First-principles data

r2SCAN run on Cl occupying W sites at the coincidence-lattice interface of tetragonal WSi2(110) against Ta-terminated TaN(0001) (WC structure), one solute atom per 0.71 nm², matched at 4:9 surface cells, rotated by 0.2°, TaN strained by 3.1% and 2.3% (remark: not checked against measurements; an idealized interface, with no sites tried inside the TaN; the host has moments that may be an artifact; the conductor would break within itself first) finished: fracture-surface segregation energy of a substitutional solute relative to bulk WSi2, solute on the WSi2 side (negative if bound) = -6.94 eV
r2SCAN run on S substituting for W at the coincidence interface of tetragonal WSi2(110) with Si-terminated 3C-SiC(111), one solute atom per 0.71 nm², matched at 4:9 surface cells, rotated by 0.2°, SiC strained by -1.7% and -2.5% (remark: not checked against measurements; an idealized interface, with no sites tried inside the SiC; includes a transfer of charge that parted faces wouldn't have) finished: FS segregation energy on the SiC side of the fracture with respect to substitutional solute in bulk WSi2 (negative favors segregation) = -6.94 eV